Computed values

Crystal	Space group	Case	Theory	Remark	Result
HfZrO₄	Pc	hafnium monovacancy (V_Hf), polar orthorhombic phase, Hf and Zr in alternate (001) planes, charge -1, spin 1/2, about C1 symmetry, nucleus: Zr with 7 O at 2.07 to 2.42 Å, 3.26 Å from the atom with the most spin	DD-PBE0 on HSE06 geometries	the state is in doubt	e²qQ/h (⁹¹Zr) -56.0 MHz; ∫(ρ↑ − ρ↓) dV over the atom's Voronoi cell -0.003 electrons
GaSb	F4̄3m	helium interstitial at a coherent twin boundary (CTB) lying on (111), rotation-type twin, total supercell charge 0	HSE06 on r²SCAN geometries	not checked against measurements	minimum segregation energy over the fault sites (E_seg < 0 when bound) -0.132 eV
4H-SiC	P6₃mc	oxygen–carbon complex (Oᵢ–Cᵢ), 4H polytype, charge +1, Cs symmetry, local vibrational mode: the 3rd highest of 4	r²SCAN	-	harmonic vibrational wavenumber 1050 cm⁻¹; harmonic frequency with ¹³C substituted for ¹²C at the defect C atom 1045 cm⁻¹; harmonic frequency ω with the defect oxygen atom labeled as ¹⁸O instead of ¹⁶O 1013 cm⁻¹
Sc-substituted wurtzite AlN (41.7% of all cation sites) with substitution limited to every second c-plane cation layer	-	monodomain state, Al₂₈Sc₂₀N₄₈ cell at its equilibrium lattice parameters	DFT-LDA	-	e33 piezoelectric coefficient 2.30 C/m²; e31 piezoelectric coefficient -0.66 C/m²; e15 piezoelectric coefficient -0.31 C/m²; e31,f piezoelectric coefficient of a substrate-clamped film -2.34 C/m²
InGaZnO4	P2/m	Al on Ga's site next to a vacancy of O, with its cations ordered, on the O site with 1 Ga + 3 In neighbours at a mean 2.15 Å, net spin 0 μB at charge +2 and 1 μB at charge +1	HISS	one charge is never the lowest (negative U); the pair isn't bound at some charges; such barriers missed their lab check, and real ones can be far lower	classical hole-capture energy barrier from the crossing of the configuration-coordinate curves, initial charge +1 1.35 eV
atomic H adsorbed on Ni-terminated δ-Ni2Si(100) (axes b < a < c) precovered with 1.9 (EtCp) per nm²	-	surface cell area 1.57 nm²	rev-vdW-DF2	-	q_Bader(ads) -0.48 e; ΔWF on adsorption 0.22 eV; top harmonic vibrational frequency of the adsorbed species 1431 cm⁻¹
amorphous form of Ga₂O₃	-	O atom (bonded to 3 Ga; 3.46 Å from the defect) at interstitial H (charge -1; as a hydroxyl; nearest metals Ga at 2.4 Å, Ga at 2.7 Å, Ga at 2.8 Å, Ga at 2.9 Å and Ga at 3.1 Å)	HSE06 on r²SCAN geometries	such values missed their lab check; a learned potential made the glass; metals trap two of the electrons, and in HSE06 such forms are almost never as stable as charge +1	NQCC C_Q for ¹⁷O 4.29 MHz
amorphous SiO₂ with 4.1 OH groups/nm²	-	Cl atom (in BCl2; bonded to B; one of 2 alike) of the adsorbed product of the step O-H* + BCl3 → O-BCl2* + HCl, adsorbed at a surface density of 0.69 × 10¹⁴ per cm²	r²SCAN on r²SCAN+rVV10 geometries	one small patch, and a learned potential made the glass; the surface is metastable, as it has a lower form; the product may have lower forms	Bader charge on Cl in the ground state -0.69 e; q_Bader(Cl) with the core hole (hole charge included) 0.09 e; Bader electrons gained by the adsorbate upon core-hole creation (overestimates the charge transfer) 0.12; max–min spread in initial-state Cl 2p3/2 chemical shifts among like atoms 0.33 eV
an isolated pair of neutral C and Re atoms	-	lowest electronic state found, classical scattering by the repulsive part of the potential, by centre-of-mass energy	scalar-relativistic LDA	not checked against measurements	diffusion cross section at 100 eV 2.54 Å²; diffusion cross section at 300 eV 1.57 Å²; diffusion cross section at 1000 eV 0.790 Å²; diffusion cross section at 3000 eV 0.372 Å²
hydrogenated amorphous silicon carbide (SiC:H) with 42% H (modelled as Si40C44H60)	-	reaction Si-C + HF → Si-F + H-C of one molecule with one Si-C bond, at one 1.9 Å bond picked for a low transition state, with the attacked Si bonded to 4 C, and the leaving C to 4 Si at angles of 84°, 104° and 136° to the bond	r²SCAN+rVV10	not checked against measurements; the glass is a bond-switching model	relative energy ΔE of the reactant complex (free gas + empty glass = 0) -0.50 eV
electron-induced heterolytic cleavage WO₂I₂ → WOI₂⁺ + O⁻ in the gas phase	-	-	ωB97M-V//ωB97X-D3(BJ)	not checked against measurements	thermochemical threshold at 0 K 13.68 eV
gas-phase DEA reaction AsO₂ + e⁻ → AsO + O⁻	-	-	PBE0-D3(BJ)//ωB97X-D3(BJ)	not checked against measurements	thermochemical threshold at 0 K 2.25 eV
amorphous Ga-Zn-O with Ga:Zn = 1:5	-	Zn atom (bonded to 4 O; 3.71 Å from the defect) at an O vacancy (charge 0; the missing O was bonded to 4 Zn; nearest metals Zn at 1.6 Å, Zn at 1.7 Å, Zn at 1.7 Å, Zn at 1.9 Å and Zn at 3.7 Å)	LAK on r²SCAN geometries	such values missed their lab check; a learned potential made the glass	⁶⁷Zn quadrupolar coupling constant C_Q 30.7 MHz
aqueous cleavage of the Si-O bond of Si(OH)-O at a bridgehead of the cage Si(OSiH2O)3SiH (a cluster model of SiO2) by water	-	neat H₂O, associative path, 3 added explicit H₂O	ωB97M-V/C-PCM//B3LYP-D4	this method missed its lab check; the change with temperature is unreliable	per-bond log10 TST rate (rate in s⁻¹) in water alone at T = 80 °C -4.3; per-bond log10 TST rate (rate in s⁻¹) in water alone at T = 160 °C -3.0
AlN in the NaCl (B1) structure containing 8.33% zinc and 4.17% tantalum on the metal sites	-	zero external stress, random alloy modelled by one Al₄₂Zn₄Ta₂N₄₈ SQS	r²SCAN+rVV10	this method missed its lab check	ΔE vs. wurtzite (B4) 333.2 meV per formula unit
solid Ru(C5H4Br)(C5H5) (C5H4Br has SMILES Brc1ccc[cH-]1)	-	2 formula units per primitive cell of the P21/m molecular crystal	rev-vdW-DF2	this method missed its lab check on differences between like compounds; melting and decomposition are ignored; this method overstates metal-organics' vapor pressures, on average over tenfold; this functional's sublimation energies depend on the pseudopotentials	log10(p_vap/Pa) at 25 °C -0.5; log10(p_vap/Pa) at 75 °C 1.8; log10(p_vap/Pa) at 125 °C 3.6; equilibrium sublimation temperature at p = 1 Torr 356 K
oxygen vacancy (V_O) close to the interface between amorphous Al₂O₃ and amorphous InGaZn₄O₇	-	2.6 Å inside amorphous InGaZn₄O₇ from interface 2, site with 3 bonds to In, EF set at EV of amorphous InGaZn₄O₇, exchange with O₂ molecules	HISS	one site in one model; not checked against measurements	formation energy of the defect with charge q = +1 1.06 eV; formation energy of the defect with charge q = 0 4.04 eV
cleavage of hydrogen from surface-bound SiHBr₃, with SiBr₃ and H both staying adsorbed, on tetragonal MoSi₂(112) terminated by silicon	-	-	optB88-vdW//rev-vdW-DF2	not checked against measurements	reaction energy relative to isolated adsorbed species, without coadsorbate interactions -1.29 eV
Cu + Se system (two neutral atoms in free space)	-	lowest-lying state found, measured from the free-atom dissociation limit	scalar-relativistic MP2	not checked against measurements	pair potential V(r) at r = 0.25 Å 10068.8 eV; pair potential V(r) at r = 0.8 Å 291.5 eV; pair potential V(r) at r = 0.9 Å 166.2 eV; pair potential V(r) at r = 1 Å 97.88 eV; pair potential V(r) at r = 1.1 Å 59.20 eV; pair potential V(r) at r = 1.2 Å 35.81 eV
ML MoSe₂ atop polar ML CuBiP₂Se₆	-	1×1 polar layer strained to the 2×2 MoSe₂ lattice, with its polarization and copper side toward the overlayer	optB86b-vdW	not checked against measurements	E_VBM − E_vac (top side) -5.487 eV; E_CBM − E_vac (top side) -4.322 eV
clean Ru(0001)	-	C atom (in C8H20N2Si; bonded to 3 H and C; C-C 1.52 Å; one of 3 alike) of reacted SiH2(NHtBu)2 (split into C8H21N2Si (on Ru) and H (on Ru)), adsorbed at a surface density of 0.63 × 10¹⁴ per cm²	r²SCAN ΔSCF on r²SCAN+rVV10 geometries	not checked against measurements; other products may be lower	core-level C 1s binding-energy shift (relative to C bonded to 3 H and C in gaseous SiH2(NHtBu)2, after adding the adsorbate-free surface's work function) -0.65 eV; initial-state part of the C 1s shift (relative to C bonded to 3 H and C in gaseous SiH2(NHtBu)2, after adding the adsorbate-free surface's work function) 1.56 eV; final-state (screening) part of the C 1s shift (relative to C bonded to 3 H and C in gaseous SiH2(NHtBu)2, after adding the adsorbate-free surface's work function) -2.21 eV
gas-phase dissociative ionization e⁻ + Hf(NMe2)3(OH) → Hf(NMe2)3 + OH⁺ + 2 e⁻	-	-	PBE0-D3(BJ)//ωB97X-D3(BJ)	not checked against measurements	thermochemical threshold at 0 K 18.55 eV
Ti(HCl)(NH₂)Cl/TiN(100) with mixed N/Ti termination	-	-	RPBE//rev-vdW-DF2	the same calculation in rev-vdW-DF2 missed its lab check	formation energy ΔEf with respect to solid titanium and gaseous HCl, NH₃ and H₂ -1.86 eV
originally adsorbate-free amorphous Al₂O₃ following oxygen-to-chlorine exchange (5.4 O removed per nm², 2 Cl added per O removed)	-	removal of one surface atom as AlCl3(g), 1.11 nm² surface cell	RPBE//r²SCAN+rVV10	not checked against measurements; a rebuilt layer, which a real surface needn't reach; an upper bound; one patch of a glass that a learned potential made	removal energy of the most easily removed site found, with surface species providing any ligands 0.00 eV
CH₃CHCH₂* decomposition to CH₂CHCH₂* + H* over Co/Si-terminated CoSi(100) with 15.4 atoms/nm² of predeposited silicon	-	surface cell area 1.17 nm²	harmonic transition-state theory on RPBE//rev-vdW-DF2	the barrier may be too high, as the path starts above the reactants' lowest state; the surface itself rearranges; the layer rearranges into a higher form than its reference, and a lower one may exist	reactive sticking coefficient at 300 °C (log10) -9.1
an isolated pair of neutral C and Sc atoms	-	lowest electronic state found, classical scattering by the repulsive part of the potential, by centre-of-mass energy	scalar-relativistic ωB97M-V	not checked against measurements	diffusion cross section at 100 eV 1.92 Å²; diffusion cross section at 300 eV 1.11 Å²; diffusion cross section at 1000 eV 0.469 Å²; diffusion cross section at 3000 eV 0.184 Å²
Si0.5Ge0.5(100)-(2×1), with one H on each dimer atom	-	etch step (*Ge)2(*SiH)GeH + H2O(g) + H2O(g) → (*Ge)2(*SiH)Ge(OH) + H2(g) + H2O(g) (H2O replacing H, with a second H2O as the proton's relay), 1.22 nm² cell	ωB97M-V//r²SCAN+rVV10	r2SCAN+rVV10 missed its lab check on barriers; one random arrangement of the alloy	energy barrier from the adsorbed state 2.18 eV; ETS − E_separated reactants 1.51 eV; Ea,rev (from the adsorbed products) 2.03 eV; overall barrier including desorption (largest rise from any state to a later one) 2.18 eV
BCl₂* dissociation to BCl* + Cl* at the (110) surface of molybdenum	-	-	r²SCAN+rVV10//rev-vdW-DF2	not checked against measurements	reaction energy relative to isolated adsorbed species, without coadsorbate interactions -1.24 eV
tetragonal P42/nmc Hf₀.₅Zr₀.₅O₂ with Y substituting 6.25% of the cation sites and charge-compensating vacancies on 1.56% of the O sites	-	Hf₁₅Zr₁₅Y₂O₆₃ SQS supercell, one configuration, matched to the polar phase's (111) plane at -1% biaxial strain, own lowest-energy orientation	GGA-PBEsol	the same calculation in r2SCAN+rVV10 missed its lab check	energy relative to the polar orthorhombic Pca2_1 film 13.3 meV per formula unit
Si(001)-(2×1) with SB steps lacking rebonded edge atoms and H passivation away from the reaction site	-	reaction AsH2* + H* → AsH* + H2(g) (elimination from an adsorbed fragment; the group's H leaves with the other site's H, and its As atom bonds to that site) at two neighbouring atoms of a step's edge (Si-AsH2 and Si-H), 4.73 nm² surface cell	rev-vdW-DF2//r²SCAN+rVV10	not checked against measurements	Ea from the start of the path 1.85 eV; activation energy of the reverse reaction starting from the adsorbed products 1.13 eV
m-HfO₂	-	tellurium incorporated on the oxygen sublattice (Te_O), at the O site with 4 Hf neighbors (average distance 2.20 Å), spin moment 1 μB in the +5 charge state and 0 μB in the +4 charge state, with the +5 charge state in a metastable structure	HSE	it has rearranged away from the named sites; one charge is never the lowest (negative U); an unsure charge correction	(+5/+4) defect level above the top of the valence band 0.70 eV; (+5/+4) defect level below the bottom of the conduction band 5.02 eV
clean W(110)	-	N atom (bonded to 2 C and Si, and to W of the surface; one of 2 alike) of intact adsorbed SiMe2(NMe2)2, adsorbed at a surface density of 0.88 × 10¹⁴ per cm²	r²SCAN+rVV10	at best metastable, as a reacted form is lower	bond length d(N-C) 1.49 Å; bond length d(N-Si) 1.81 Å; adsorbate–surface N–W bond length 2.39 Å; height along the surface normal, measured from the adsorbate-free slab's topmost heavy atom 2.5 Å